First-principles data

Task: estimate the PBEsol+U result for Al4CuZnO8 (F-43m) (at 2 GPa).
Answer: density of states within about 0.4 eV of the Fermi level 0.208 states/eV per atom, spin polarisation near the Fermi level -95.41 % and largest spin moment on one atom 0.549 μB